Simulation summary

DFT-r2SCAN gives the Al2GeS(102) surface (I-42d) a surface energy of 0.8 J/m².
r2SCAN+rVV10 gives Sr2ScNbO6 (P21/c) a largest longitudinal-mode acousto-optic figure of merit of 0.30 10⁻¹⁵ s³/kg, a maximum Brillouin figure of merit n⁷p²/(ρv) of 33.0 10⁻⁹ m² s/kg, a pressure dependence of the mean index of refraction d⟨n⟩/dP of 0.20 10⁻³ per GPa and a stress-optical constant C_max of 4.46 per TPa.